First-principles data

- Ge2 Mn6 P1 in P-62m, (10-10) surface, slab thickness = 5.5 Å: DFT-PBEsol net moment 1.6 μB per atom